| formula | space group | theory | remark | result | observed |
|---|---|---|---|---|---|
| InZnAgTe<sub>3</sub> | #21 | the Wannier-Mott model (on r2SCAN's masses and permittivity) | by the Wannier-Mott model | theoretical E<sub>b</sub> of the optical-gap exciton 0.01 eV | - |
| Mg<sub>7</sub>Sr<sub>6</sub>H<sub>26</sub> | #12 | derived from the RPA on formation and cohesion (on r2SCAN's orbitals) | - | RPA formation energy per H atom -0.696 eV | - |
| Pd4AuBi | P4/mmm | r2SCAN meta-GGA | - | elastic shear modulus 45 GPa; E 123 GPa | - |
| α-Fe<sub>2</sub>O<sub>3</sub> | #167 | r2SCAN+U | - | magnetic moment per atom 0.00 μB/atom | saturation moment per atom = 0.002 μB (α (hematite), in a saturating field, along perpendicular to [111], weak ferromagnetic moment of canted antiferromagnet) |
| Sr3FeO6 | P21/c | r2SCAN meta-GGA | - | average volume per atom 14.0 Å^3/atom | - |
| In<sub>2</sub>AgTe<sub>3</sub>I | #1 | r2SCAN+rVV10 | - | average volume per atom 35.5 Å^3/atom | - |
| NaCl | P63/mmc | diffusion Monte Carlo on cohesion (with LDA's fixed nodes) | - | cohesive energy E<sub>coh</sub> from diffusion quantum Monte Carlo 3.30 eV per atom | NaCl (Fm-3m): cohesive energy = 3.322 eV per atom |
| ZrMgO<sub>3</sub> | #161 | HSE06 hybrid DFT | - | theoretical minimum direct band gap 6.46 eV | - |